Simulation summary

Within r2SCAN-D4/SMD//B3LYP-D4, the aqueous reaction H2O2 + [In(OH)3(NH2)]⁻ → NH3 + [In(OH)3(OOH)]⁻ (undissociated molecules at 1 mol/L in pure water, no explicit solvent) (remark: checked against only a few measurements) is found to have a Gibbs energy of reaction at 25 °C of -49.4 kJ/mol.

Interstitial copper at a (0001) single Shockley-type stacking fault, (3,1) in Zhdanov notation, in SiC (P6_3mc, hexagonal) (polytype 4H, Zhdanov numbers along the outward normal of the Si face, net charge +1) was studied in PBEsol on rescaled r2SCAN geometries (VASP) (remark: not checked against measurements; uncertain by about 0.005 eV from the potential step across the fault), where its segregation energy (on the lowest site in or beside the fault, negative if bound, from the side of the polar fault on which the guest's energy is lower) equals 0.010 eV.

Within scalar-relativistic r2SCAN, an isolated Ti⁰–Re⁰ atom pair (lowest electronic state found, classical scattering, repulsive part of the potential, vs. center-of-mass energy) (remark: not checked against measurements) is found to have a momentum-transfer cross section (at 100 eV) of 3.88 Å², a momentum-transfer cross section (at 300 eV) of 2.58 Å², a momentum-transfer cross section (at 1000 eV) of 1.50 Å² and a momentum-transfer cross section (at 3000 eV) of 0.805 Å².

CH2NH adsorbed on Si-terminated HfSi(210) (axes b < c < a) was studied in detailed balance with unit sticking on r2SCAN+rVV10//rev-vdW-DF2 (remark: the same calculation in rev-vdW-DF2 missed its lab check on binding energies), where its log10 of the desorption rate constant in s⁻¹ (200 °C) equals -2.9, its log10 of the desorption rate constant in s⁻¹ (300 °C) equals 0.7 and its log10 of the desorption rate constant in s⁻¹ (400 °C) equals 3.2.

wurtzite AlN with Mg on 16.7% of the cation sites and Zr on 16.7% of the cation sites ((0001) film at -1% biaxial strain, one quasi-random Al32Mg8Zr8N48 cell) was studied in r2SCAN+rVV10 (remark: not checked against measurements), where its longitudinal sound speed along c at open circuit equals 8.91 km/s.

Ti(NMe2)4 adsorbed on Ge(100)-(2×1), with one Cl on each dimer atom (coverage 0.78 per nm², reacted: split into TiC6H18N3Cl (with Cl from the surface, unbound) and C2H6N (on Ge), 1 Ti-N bond opened) was studied in HSE06-D3//r2SCAN+rVV10 (remark: not checked against measurements; other products may be lower), where its reactive adsorption energy from the gas (negative if exothermic) equals -1.39 eV.

Within hybrid DFT (HSE06), amorphous Ga-Zn-O (Ga:Zn = 1:5) (remark: a learned potential made the glass) is found to have a share of the lowest empty state on Ga of 7 %, a share of the lowest empty state on Zn of 48 % and a share of the lowest empty state on O of 45 %.

C2H6/Al3Ti(110) (Al-terminated) was studied in rev-vdW-DF2 (remark: this method missed its lab check), where its adsorption energy (negative if bound) equals -0.20 eV and its formation energy (against CH4(g) and H2(g)) equals 0.51 eV.

The reaction Mo(CO)6 → Mo(CO)5* + CO on amorphous HfO2 surface bearing 6.7 OH groups per nm² (1.19 nm² of surface per supercell) was studied in ωB97M-V//r2SCAN+rVV10 (remark: r2SCAN+rVV10 missed its lab check on barriers; one patch of a glass that a learned potential made), where its activation barrier (from the adsorbed state) equals 1.16 eV and its transition-state energy (relative to the separated reactants) equals 0.35 eV.

The reaction WF6 → WF5* + F* at a full inhibitor layer of acetylacetone (enol) (bound by Hacac → C5H7O2* + ½ H2; 3.4 per nm²) on clean TiN(100) (1.78 nm² supercell, gas pressure 10 Pa) was studied in transition-state theory on r2SCAN+rVV10 (remark: not checked against measurements; each molecule is taken to wait as the bound ion; its electronic state is in doubt; the adsorbed precursor is ionized, so this holds only at about one per cell; with estimated vibrations), where its Arrhenius activation energy of the reaction from the adsorbed state (400 °C) equals 1.96 eV, its log10 of the prefactor of the reaction from the adsorbed state in s⁻¹ (400 °C) equals 10.9, its log10 of the rate constant of the reaction from the adsorbed state in s⁻¹ (400 °C) equals -3.8 and its log10 of the forward rate per site in s⁻¹, ignoring the reverse reaction (400 °C) equals -6.6.

Within rev-vdW-DF2//r2SCAN+rVV10, the reaction F(g) → F(surface) on F-covered Cu(111) at a coverage of 1.5 F atoms/nm², starting from the clean surface (periodic surface cell, 0.66 nm² in area) (remark: r2SCAN+rVV10 missed its lab check) is found to have a mean reaction energy (from zero up to this coverage) of -3.98 eV.

A C atom (in a molecule with no bond to the surface; bonded to H, O and C) of intact adsorbed butanal on amorphous SiO2 bearing 4.1 OH groups per square nanometer (areal coverage of 0.69 per square nanometer) was studied in r2SCAN on r2SCAN+rVV10 geometries (remark: one small patch, and a learned potential made the glass; the surface is metastable, as it has a lower form; at best metastable, as a reacted form is lower), where its Bader charge of C (ground state) equals 0.91 e.